First-principles data

GGA-PBEsol gives ordered MoSe1.5Te0.5 [P-6m2, No. 187] a mean electron effective mass of 0.71 electron masses.

GGA-PBEsol predicts that Ti2Pt2PbSi [R3m] has a mean electron effective mass of 1.04 electron masses.

r²SCAN gives Hg4MgS5 [R3m] (remark: doubtful: the gap is so narrow that the bands may be inverted) a mean electron effective mass of 0.04 electron masses.

HISS predicts that Ga2In2S3Se2Te [P1, No. 1] has a mean electron effective mass of 0.21 electron masses.